Computed values

- Pt1 Ru1 in P4/mmm, +4.5% shear strain between [100] and [001]: PBEsol density of states N(E) averaged over approximately E$_{F}$ ± 0.2 eV 1.379 states/eV per atom, avg. Fermi velocity v$_{F}$ 4.856 10⁵ m/s, elastic strain energy 19.60 meV/atom, shear stress 9.822 GPa